Calculated properties

When an O atom (bonded to 2 In and 1 Ga; 3.17 Å from the defect) at interstitial H (charge +1; as a hydroxyl; nearest metals Ga at 2.2 Å, Ga at 2.4 Å, Zn at 2.5 Å, In at 3.0 Å and In at 3.0 Å) in amorphous In-Ga-Zn oxide (In:Ga:Zn = 3:2:1) is calculated with LAK on r²SCAN geometries (remark: such values missed their lab check; a learned potential made the glass), the ¹⁷O C_Q is 3.52 MHz.
We ran r²SCAN+rVV10 on a C atom (in CH3; bonded to 3 H, and to O of the surface) of reacted AlMe2(OiPr) (split into C4H10AlO (on Cu and O) and CH3 (on O)) on bare, unpassivated (111) Cu2O (surface coverage 0.81 nm⁻²) (remark: another termination may be more stable; the surface is metastable, as it has a lower form; includes a rearrangement of the slab; other products may be lower) and found that its bond distance R(C–H) is 1.09 Å, its bond length between adsorbate C and surface O is 1.43 Å and its height above the topmost non-hydrogen atom of the adsorbate-free surface is 2.1 Å.
We ran r²SCAN on r²SCAN+rVV10 geometries on a C atom (in C2H5S; bonded to 3 H and C) of reacted EtSH (split into C2H5S (on C) and H (on C)) on clean, symmetrically dimerized (2×1) diamond(100) surface (surface coverage 0.99 nm⁻²) (remark: other products may be lower) and found that its ground-state q_Bader(C) is 0.08 e, its Bader charge on core-ionised C, counting the hole's positive charge is -1.09 e and its Bader electrons gained by the adsorbate upon core-hole creation (overestimates the charge transfer) is 0.23.
We ran HSE06 on the Mn_Ga-V_Ga associate in wurtzite gallium(III) nitride (#186) (charge +2, spin 5/2, about Cs symmetry, nucleus: Ga with 4 N at 1.93 to 1.94 Å, 5.57 Å from the atom with the most spin, mean of 2 alike) (remark: a state with opposed spins is lower; the ground state is unsure; the isotropic part lacks core polarization) and found that its smallest-magnitude principal value of the ⁶⁹Ga hyperfine tensor is -20.7 MHz, its intermediate-magnitude principal value of the ⁶⁹Ga hyperfine tensor is -20.9 MHz and its principal value of A(⁶⁹Ga) with the greatest magnitude is -21.5 MHz.
When the Ga_As-Zn_Ga associate in zinc-blende gallium(III) arsenide (charge 0, spin 1/2, about Cs symmetry, nucleus: Zn with 3 As at 2.39 to 2.40 Å, part of the defect, 3.13 Å from the atom with the most spin) is calculated with HSE06 (remark: probably depends on the cell's size), the eQV_zz/h (⁶⁷Zn) is 53.5 MHz, the asymmetry parameter η is 0.02, the net spin within the atom's Voronoi cell is 0.002 electrons, the site-projected net spin of s character (PAW sphere) is -0.001 electrons, the site-projected net spin of p character (PAW sphere) is 0.001 electrons and the d-projected spin magnetization within the atom's PAW sphere is 0.001 electrons.
We ran RPBE on r²SCAN geometries on V on Al's site in Ta2AlC (P63/mmc) and found that its V magnetic moment is 0 μB.
We ran optB86b-vdW on r²SCAN geometries on K diffusion by exchange with a vacancy in cubic Mo3Al (#223) (substitutional on the Mo site, paired with a Mo vacancy, chemical potentials limited by the elemental phases or spontaneous vacancy formation, competing compounds neglected) (remark: the same calculation in r2SCAN missed its lab check; diffusion in real samples may be far faster) and found that its diffusion activation energy at the equilibrium vacancy concentration under Mo-rich conditions is 5.26 eV and its diffusion activation energy at the equilibrium vacancy concentration under Al-rich conditions is 4.96 eV.
When CH3CHCH2N(CH3)CH3* → CH3CHCHN(CH3)CH3* + H*, Al/Cu-terminated θ-CuAl2(101) is calculated with r²SCAN+rVV10//rev-vdW-DF2 (remark: the same calculation in rev-vdW-DF2 missed its lab check), the activation energy (E_a) relative to the adsorbed reactant state is 1.06 eV.
We ran binary-encounter-Bethe (BEB) theory on G0W0 levels//ωB97X-D3(BJ) on gaseous V(NH2)3 (name: triamidovanadium) (remark: not checked against measurements) and found that its peak electron-impact total ionization cross section (TICS) is 13.5 Å² and its electron kinetic energy at the ionisation cross-section peak (E_peak) is 77 eV.
We ran r²SCAN+rVV10 on the band of the Si-O stretch of OH bonded to Si (mixed with the bend of OH bonded to Si; motion of the slab's own bonds; the higher in wavenumber of 2 such; 2 modes per cell) at the reacting site before the step O-H* + Hf(MeCp)2Me(OMe) → O-Hf(MeCp)2Me* + MeOH on α-cristobalite SiO2(101) with a single-silanol density of 4.9 nm⁻² (A_cell = 1.6 nm²) (remark: such values missed their lab check in r2SCAN+rVV10) and found that its intensity-weighted band centre (harmonic) is 954 cm⁻¹.
When a Ga atom (bonded to 4 O at 1.82 to 1.89 Å) in amorphous GaZnO_x (Ga/Zn = 1/2) (pristine, quenched model 6) is calculated with r²SCAN with semicore states (remark: such values missed their lab check; a learned potential made the glass), the ⁷¹Ga quadrupole coupling constant (C_Q) is -12.1 MHz.
We ran ωB97X-D3(BJ) on the exchange reaction GeH4(g) + BCl3(g) → GeH3Cl(g) + BHCl2(g) and found that its entropy of reaction at 298 K and 1 bar is 24.9 J/(mol K) and its ΔZPE_rxn is 5.5 kJ/mol.
When cubic scandium mononitride (#225) (fully relaxed (111)[11-2] shear deformation) is calculated with r²SCAN (remark: past the first instability in r2SCAN), the separation of the scandium–nitrogen neighbours most extended by the load when sheared to 31.5% strain is 2.520 Å, the separation of the scandium–nitrogen neighbours most extended by the load when sheared to 35% strain is 2.561 Å, the separation of the scandium–nitrogen neighbours most extended by the load when sheared to 38.5% strain is 2.604 Å, the separation of the scandium–nitrogen neighbours most extended by the load when sheared to 42% strain is 2.648 Å, the separation of the scandium–nitrogen neighbours most extended by the load when sheared to 45.5% strain is 2.694 Å and the separation of the scandium–nitrogen neighbours most extended by the load when sheared to 49% strain is 2.741 Å.
We ran r²SCAN on a C vacancy with added H near the interface of nitrided SiO2 on the polar faces of 4H-SiC (d = 3.8 Å into 4H-SiC, interface 1, 4H-SiC (0001) (Si face)/nitrided SiO2) (remark: one site in one model; a metastable level in HSE06; the same calculation in HSE06 missed its lab check) and found that its E_t − E_v (+3/+2), 4H-SiC is 0.31 eV and its E_t − E_v (+2/+1), 4H-SiC is 0.31 eV.
We ran r²SCAN+rVV10 on one Ar atom on free-standing 1H-MoSe2 monolayer doped with one O on an upper-face Se site (remark: r2SCAN+rVV10 missed its lab check on the few such cases measured; bonds of the sheet break open; new bonds form within the sheet) and found that its permeation transition-state energy relative to the gas phase is 8.50 eV.
When Ti(CH3)Cl3* → TiCl3* + CH3* on silicon-terminated C54-TiSi2(111) with 5.9 preadsorbed I/nm² (lateral cell area: 1.36 nm²) is calculated with harmonic transition-state theory on RPBE//rev-vdW-DF2 (remark: an adsorbed state may be short-lived; the layer has a lower arrangement that the search missed; only an estimate, as no saddle converged; may be too fast, as any rise to the separated fragments isn't counted; the reactant is unbound in this method, so this means little), the log10 of the forward rate constant in s⁻¹ at 200 °C is 2.7, the log10 of the forward rate constant in s⁻¹ at 300 °C is 4.2 and the log10 of the forward rate constant in s⁻¹ at 400 °C is 5.2.
We ran r²SCAN molecular dynamics on the recoil ejection of HfF from the surface of amorphous HfO2 with 6.7 OH per nm², then modified (OH replaced by F: 0.8 per nm²) (kick along the outward normal to the group HfF as a whole, which has 6 Hf-O bonds to the surface and whose Hf lies 1.67 Å below the highest atom, 1.19 nm² cell at 0 K, one trajectory after a recoil of 15.4 eV, the departing fragment being the kicked atoms with any ligands that hung on them, less any that have broken away) (remark: may be off, as the trajectory didn't conserve energy well; a learned potential made the glass) and found that its m_sph of the departing fragment at t = 137.63 fs is 0.00 μB, its m_sph of the departing fragment at t = 170.62 fs is 0.00 μB, its m_sph of the departing fragment at t = 200.13 fs is 0.00 μB, its m_sph of the departing fragment at t = 228.26 fs is 0.00 μB and its m_sph of the departing fragment at t = 258.12 fs is 0.00 μB.
When an O atom (bonded to 3 In and 1 Zn; 3.41 Å from the defect) at interstitial H (charge -1; as a hydroxyl; nearest metals In at 2.4 Å, In at 2.6 Å, Zn at 2.7 Å, Zn at 2.7 Å and In at 2.8 Å) in amorphous InZnO_x (In/Zn = 2/1) is calculated with r²SCAN (remark: not checked against measurements; a learned potential made the glass; it may ionize in a larger cell; metals trap two of the electrons, and in HSE06 such forms are almost never as stable as charge +1; without the cell's charged background, about 0.2 eV higher per unit of positive charge; with the core hole its sign may differ), the O 1s binding energy shift in the initial-state approximation, relative to the O mean in the pristine film is -0.26 eV and the initial-state O 1s core-level binding energy shift relative to the same atom in the defect-free structure is 0.19 eV.
We ran r²SCAN on Au (Fm-3m) (in tension along [100], other stresses relaxed) (remark: past the first instability in r2SCAN) and found that its lateral strain ε_lat normal to the plane containing the load axis and [010] at 7.5% longitudinal tensile strain is -3.0 %.
We ran HSE06 on r²SCAN+rVV10 geometries on Li and P co-doped wurtzite AlN (4.17% and 4.17% of cation sites, respectively) (zero pressure, one Al44Li2P2N48 SQS) (remark: this method missed its lab check) and found that its calculated band gap (counting any defect levels) is 4.56 eV.
We ran r²SCAN on In_Mo in a-Mo2C (averaged over the different sites) (remark: not checked against measurements; a learned potential made the glass) and found that its E_sub (vs. bulk In and bulk Mo) is 1.49 eV.
We ran HSE06 on r²SCAN geometries on an O atom (bonded to 1 In and 2 Ga; 2.48 Å from the defect) at an O vacancy holding one H (charge -1; as H on metal; the missing O was bonded to 3 In and 1 Ga; nearest metals In at 1.9 Å, In at 2.0 Å, Ga at 2.1 Å, In at 2.7 Å and Ga at 3.7 Å) in amorphous In-Ga oxide (In:Ga = 3:1) (remark: such values missed their lab check; a learned potential made the glass; it may ionize in a larger cell; metals trap two of the electrons, and in HSE06 such forms are almost never as stable as charge +1) and found that its ¹⁷O C_Q is 5.39 MHz.
We ran binary-encounter-Bethe (BEB) theory on G0W0 levels//ωB97X-D3(BJ) on gaseous TaF5(NMe3) (name: pentafluoro(trimethylamine)tantalum) (remark: not checked against measurements) and found that its peak electron-impact total ionization cross section (TICS) is 19.9 Å² and its electron kinetic energy at the ionisation cross-section peak (E_peak) is 98 eV.
When the surface step Ni(CH2CHCH2)(ads) → Ni(ads) + CH2CHCH2(ads) on NiAl(100) with Al termination is calculated with RPBE//rev-vdW-DF2 (remark: this method puts whole depositions too far uphill), the reaction energy at infinite separation of the adsorbed species is -0.12 eV.
We ran DLPNO-CCSD(T)/CBS//B3LYP-D4 plus ωB97M-V/SMD solvation on the aqueous oxidation of the Si-H bond of SiH2(SiH3)-H (a cluster model of silicon) by H2O2 with F⁻ (extra explicit H2O: 3, etchant: 1 M and preassociated, oxidation: multistep) (remark: this method missed its lab check) and found that its largest free energy barrier at 25 °C measured from the reactants or any preceding minimum is 119.8 kJ/mol and its lg(k/s⁻¹) per bond from Eyring theory at 25 °C and c(preassociated etchant) = 1 mol/L is -8.2.
When an additional tungsten atom in the amorphous SiO2 matrix (q = +1, mean over supercells) is calculated with r²SCAN (remark: a learned potential made the glass), the Bader charge of tungsten (W) at the beginning of the diffusion hop is 1.42 e, the total magnetic moment in the initial state of migration is 2 μB, the first-neighbor distance of W at the starting point of the migration path is 1.88 Å and the initial-state strain energy of the glass matrix for migration is 8.01 eV.
When the Ga_Al-Ge_Al associate in w-aluminum nitride (charge 0, spin 1/2, about Cs symmetry, nucleus: Ge with 4 N at 1.96 to 1.99 Å, part of the defect and with the most spin) is calculated with DD-PBE0 on HSE06 geometries (remark: this charge is never the stable one), the C_Q(⁷³Ge) is 17.1 MHz and the net spin within the atom's Voronoi cell is 0.274 electrons.
When gaseous BCl2(OPh) (name: dichloro(phenoxy)borane) is calculated with binary-encounter-Bethe (BEB) theory on G0W0 levels//ωB97X-D3(BJ) (remark: not checked against measurements), the total electron-impact ionization cross section at 10 eV is 0.143 Å², the total electron-impact ionization cross section at 12 eV is 0.781 Å², the total electron-impact ionization cross section at 15 eV is 3.12 Å², the total electron-impact ionization cross section at 20 eV is 8.08 Å², the total electron-impact ionization cross section at 30 eV is 15.5 Å² and the total electron-impact ionization cross section at 50 eV is 21.7 Å².
When the SiH2(OH)-SnH3 + H2O2 reaction in water (Si–Sn bond oxidation, cluster model of SiGeSn) (with 3 extra water molecules treated explicitly, 1 mol L⁻¹ etchant, oxidation via a multistep mechanism) is calculated with ωB97M-V/SMD//B3LYP-D4 (remark: this method missed its lab check), the gas-phase electronic contribution to the activation free energy at 25 °C is -6.8 kJ/mol, the implicit solvation term in ΔG‡ (25 °C) is 23.8 kJ/mol and the vibrational zero-point term in the activation Gibbs energy at T = 25 °C is 4.3 kJ/mol.
When an Al vacancy near the interface of SiO2 on the polar faces of Al0.25Ga0.75N (1.4 Å into the Al0.25Ga0.75N from interface 2, the N face, (000-1), of Al0.25Ga0.75N against SiO2, at a site bonded to 4 N) is calculated with TASK (remark: one site in one model; the same calculation in HSE06 missed its lab check), the effective correlation energy U for defect charge q = -2 is 0.88 eV.
When an O atom (neighbours Ga at 1.81 Å (which has 4 O), Ga at 1.84 Å (4 O), Ga at 1.95 Å (4 O)) in amorphous Ga2O3 (a-Ga2O3) (quenched structure 7, no defects, broadening of 1 eV, energy axis shifted so the ZnO peak matches experiment) is calculated with r²SCAN with half a core hole (remark: such values missed their lab check; a learned potential made the glass), the O K-edge onset energy (σ = 0.25 Mb) is 533.29 eV, the normalized first moment of the O K-edge XAS spectrum over 528–548 eV is 539.51 eV, the O K-edge XANES peak energy (peak 1 of 2) is 536.0 eV and the position of the 2nd of 2 oxygen K-edge absorption peaks is 539.8 eV.
We ran RPBE ΔSCF on r²SCAN+rVV10 geometries on a Mo atom (in Cl3MoO; bonded to O and 3 Cl, and to 3 Rh of the surface) of the adsorbed product of the step MoOCl4 → MoOCl3* + Cl* on bare Rh(111) (coverage 1.01 per nm²) (remark: its lab check passed, but had no case like this; its calibration, in a metal, may not carry over; the product may have lower forms; less sure for a transition metal in a compound) and found that its Mo 3d5/2 binding energy (referenced to the Fermi level, calibrated to one measured line) is 229.17 eV.